## BaNiP₂O₈ (C2/m)
r²SCAN+U results
5p-projected electron count per Ba site in the occupied bands: 6.0
barycentre of the filled part of the Ba 5p band referenced to the valence band edge Ev: -10.22 eV
3d-projected electron count per Ni site in the occupied bands: 7.9
barycentre of the filled part of the Ni 3d band referenced to the valence band edge Ev: -4.15 eV
3p-projected electron count per P site in the occupied bands: 1.0
barycentre of the filled part of the P 3p band referenced to the valence band edge Ev: -5.00 eV

## Au₁₂Ag₅Ba₂ (R-3m)
r2SCAN results
shortest Ag–Ag bond length: 2.74 Å
nearest-neighbour Ag–Au distance: 2.79 Å
nearest-neighbour Ba–Au distance: 3.42 Å

## ZnLi₂Se₂ (P3m1)
r²SCAN + spin-orbit coupling results
energy separation between the VBM and the split-off band: 0.38 eV
magnitude of the valence-band spin splitting: 0.00 meV
conduction-electron spin splitting: 0.00 meV
conduction-band spin-splitting coefficient α: 0.09 eV Å

## PtCoCaGe₂ (I-4m2)
r2SCAN results
theoretical bandgap energy: 0.00 eV

## VHSeS (R3m)
r²SCAN + spin-orbit coupling results
magnitude of the valence-band spin splitting: 31 meV
conduction-electron spin splitting: 14 meV

## V₄CN (P2₁/c)
r2SCAN results
real part of the relative permittivity at 633 nm: 4.8
imaginary part of the dielectric function at 633 nm: 26

## V₅O₉B (Cmc2₁)
r²SCAN+U results
theoretical direct gap Eg^dir: 1.15 eV

## TiNa₄O₄ (P-1)
GW (G0W0 from r²SCAN) results
theoretical direct gap Eg^dir: 6.07 eV
Z_VBM: 0.76
QP weight at the CBM: 0.86

## Tm₂ErNa₃S₆ (C2/m)
r2SCAN results
density-of-states mass of conduction electrons: 1.4 m₀
NC (300 K): 4.1e+19 per cm³
CB1–CB2 separation: 0.52 eV
hole effective mass: 0.92 m₀
density of states effective mass of holes: 1.9 m₀
effective density of states in the valence band at 300 K: 6.3e+19 per cm³

## Ga₉Pt₂Tm₃ (Immm)
r2SCAN results
shortest Ga–Ga bond length: 2.46 Å
nearest-neighbour Pt–Ga distance: 2.53 Å
nearest-neighbour Tm–Ga distance: 2.98 Å

## AlW₃Ta₄ (Pmmm)
r2SCAN results
imaginary dielectric function ε2 (interband only) at 0.5 eV: 57
imaginary dielectric function ε2 (interband only) at 0.75 eV: 41
imaginary dielectric function ε2 (interband only) at 1 eV: 33
imaginary dielectric function ε2 (interband only) at 1.25 eV: 34
imaginary dielectric function ε2 (interband only) at 1.5 eV: 38
imaginary dielectric function ε2 (interband only) at 2 eV: 32

## Pt₅Pd₂La₅ (C2/m)
r2SCAN results
Fermi-level density of states: 0.57 per eV per atom